- intermetallic IrCu in #187, neutral Vac_Cu center, 36-atom cell, Ir-rich: PBEsol energy of formation 1.58 eV
- intermetallic Cs2Rb2Au7Sn2 in #160: PET-OMat-S (machine-learned potential) bulk modulus B0 32 GPa
- zirconium niobium molybdenum nitride Zr2NbMoN4 in #25: LDA lattice parameter along the a axis 3.003 Å, lattice parameter b 5.464 Å, unit-cell edge length c 5.212 Å
- Cr2SbTe(11-20) surface in #187, 8.0 Å film: PBEsol surface energy 0.96 J/m²